Computed values

gas-phase dissociative ionization e⁻ + AsH2Me → AsH2 + CH3⁺ + 2 e⁻; CCSD(T)//ωB97X-D3(BJ) (remark: not checked against measurements); thermochemical threshold at 0 K: 12.42 eV